According to r2SCAN ΔSCF on r2SCAN+rVV10 geometries, a surface N atom (bonded to 2 Si, and to Ti of the adsorbate; 0.3 Å below the adsorbate-free surface's top heavy atom; N-Si 1.68 to 1.72 Å, N-adsorbate Ti 2.34 Å) beside reacted Ti(NMe2)4 (split into C6H18N3Ti (on N and Si) and C2H6N (on Si)) on bare β-Si3N4(0001) (coverage 0.67 per nm²) (remark: its lab check passed, but had no case like this; the surface is metastable, as it has a lower form; other products may be lower) has a N 1s binding energy (referenced to the vacuum level of the adsorbate-free surface, calibrated to one measured line) of 401.72 eV, a N 1s core-level shift with respect to the substrate line of -0.92 eV, an initial-state contribution to the N 1s core-level shift relative to the substrate peak of -0.49 eV and a relaxation contribution to the N 1s chemical shift with respect to the substrate peak of -0.43 eV.